DFT results

Within PET-OMat-S (machine-learned potential), the (10-10) Ni1 P2 W1 surface in P6<sub>3</sub>/mmc, no. 194 (8.6 Å film) is found to have a γ<sub>surf</sub> of 1.5 J/m^2.